When UFeAl [Amm2] is calculated with r²SCAN, the number of electrons in occupied 6d states per U atom is 3.1, the U 6d-band center vs. EF (occupied states) is -2.61 eV, the number of electrons in occupied 5f states per U atom is 2.9, the U 5f-band center vs. EF (occupied states) is -0.85 eV, the number of electrons in occupied 3d states per Fe atom is 6.8 and the Fe 3d-band center vs. EF (occupied states) is -2.26 eV.

When SrCaHgAs₂ [Cmc2₁] is calculated with r2SCAN+rVV10, the number of electrons in occupied 5d states per Hg atom is 9.9, the normalized first moment of the occupied Hg 5d projected density of states about the VBM is -7.54 eV, the number of electrons in occupied 4s states per As atom is 1.8, the normalized first moment of the occupied As 4s projected density of states about the VBM is -10.51 eV, the number of electrons in occupied 4p states per As atom is 4.7 and the normalized first moment of the occupied As 4p projected density of states about the VBM is -2.06 eV.

When Mg3RhIr2Ga3 [P-62m] is calculated with r²SCAN, the number of electrons in occupied 4p states per Ga atom is 2.5 and the Ga 4p-band center vs. EF (occupied states) is -3.70 eV.

When Cu₃(TeO₃)₂Br₂ [C2/m] is calculated with r2SCAN+U+rVV10, the number of electrons in occupied 4p states per Br atom is 5.6, the normalized first moment of the occupied Br 4p projected density of states about the VBM is -1.39 eV, the number of electrons in occupied 2p states per O atom is 5.1 and the normalized first moment of the occupied O 2p projected density of states about the VBM is -3.15 eV.